Calculations on the Al-decorated Σ3(110) twist GB in bcc-Mo (occupying Mo lattice sites, 2.37 solutes per nm²) with r2SCAN + Landauer transport (remark: this method missed its lab check on pure metals' clean boundaries; the solute hardly binds there; the solute's site lies off the boundary plane; may not be converged) yield an additional specific resistance due to the solute of 0.189 fΩ m², an ASR (area-specific resistance) of 0.949 fΩ m², an average probability of electron reflection of 52.3 % and a G/A (Landauer) of 0.5515 ×10¹⁵ S/m².